Computed values

LDA predicts that Hf$_{4}$Cu$_{4}$Ge$_{2}$Si$_{2}$Bi$_{3}$Sb (Fmm2, no. 42) has a density of states within about 0.4 eV of the Fermi level of 0.291 states/eV per atom. HSE06 predicts that a neutral tellurium-on-lead antisite defect (Te$_{\mathrm{Pb}}$) (site 4 of 4) in ordered PbS$_{0.125}$Te$_{0.875}$ (P$\bar{1}$, no. 2) (32-atom cell) has a computed widest gap near the Fermi level of 0.762 eV and a computed gap between filled and empty levels of 0.762 eV. PBEsol gives a substitutional scandium impurity at the tantalum site (Sc$_{\mathrm{Ta}}$) (site 3 of 3) in Ta$_{5}$Ru$_{3}$ (P4/mmm, no. 123) (1 in 20) a density of states within about 0.4 eV of the Fermi level of 0.894 states/eV per atom. TASK gives ordered MgSn$_{0.5}$Si$_{0.5}$P$_{2}$ (I$\bar{4}$, no. 82) a computed smallest direct gap of 2.583 eV. HSE06 gives Ta4Ga2C (Pbam) a density of states within about 0.4 eV of the Fermi level of 0.332 states/eV per atom. HSE06 gives Ta$_{2}$Mn$_{3}$Ni (R$\bar{3}$m, no. 166) a computed band gap of 0.00 eV. BEEF-vdW predicts that PtNi$_{2}$Cu$_{3}$ (010) (Cm, no. 8) (7.8 Å film) has a magnetic moment of 0.17 μB per atom. HSEsol predicts that a substitutional zirconium impurity at the yttrium site (Zr$_{\mathrm{Y}}$) (14-fold site) in Y$_{6}$RuIn$_{2}$ (P31m, no. 157) (1 in 18) has a density of states within about 0.4 eV of the Fermi level of 0.904 states/eV per atom. r²SCAN predicts that a substitutional phosphorus impurity at the nitrogen site (P$_{\mathrm{N}}$) (site 1 of 4) in GaAl$_{2}$N$_{3}$ (C2/m, no. 12) (1 in 18) has a lattice constant a of 12.86 Å, a lattice constant b of 2.948 Å, a lattice constant c of 5.895 Å, a mean distance from the doped site to its 6 nearest neighbours of 2.248 Å and a change in volume per atom of 5.084 %. r²SCAN gives a (010) film of LaRu2B2 (about 9 Å thick) a work function of 3.91 eV. LDA predicts that a neutral Ca vacancy (site 1 of 3) in Ca3Y (P4/nmm) (32-atom cell, Ca-rich) has a formation energy of 1.23 eV. r²SCAN predicts that the (110) surface of ScPdCuSn (F-43m) (4.5 Å film) has a work function of 3.92 eV.